Simulation summary

With r2SCAN on HSE06 geometries, we obtain for a pair made of aluminum-site yttrium and aluminum-site lithium in wurtzite AlN (P6$_3$mc, hexagonal) (charge -1, spin 1/2, about Cs symmetry, nucleus: N with 3 Al at 1.82 to 1.84 Å and 1 Li at 1.95 Å, 3.08 Å from the atom with the most spin, mean of 2 alike) an atomic spin population (Voronoi partitioning) of 0.083 electrons.
Calculations on gaseous MgCp(iPr) (name: (cyclopentadienyl)(isopropyl)magnesium) with binary-encounter-Bethe (BEB) theory on G0W0 levels//ωB97X-D3(BJ) (remark: not checked against measurements) yield an electron energy E$_{max}$ at peak ionization cross section of 68 eV.
With HSE06-D3(BJ)//r2SCAN+rVV10, we obtain for the reaction Zn(C2H5)2(g) → ZnC2H5* + C2H5* (dissociative adsorption) at two atoms of one trimer (bare As and bare As) on clean InAs(111)B-(2×2) surface (slab model with a 1.92 nm² lateral cell) (remark: r2SCAN+rVV10 missed its lab check on barriers) an E$_a$ from the adsorbed state of 0.80 eV, a saddle-point energy relative to the separated reactants of -0.02 eV, a backward reaction barrier of 1.54 eV and an overall energy barrier (largest rise from any state to a later one) of 0.80 eV.
With rev-vdW-DF2, we obtain for Cr_ad on free-standing ML phosphorene (remark: the same atoms are lower as another defect; not checked against measurements) an uncharged-defect formation energy (μ_Cr from bulk bcc Cr) of 2.39 eV.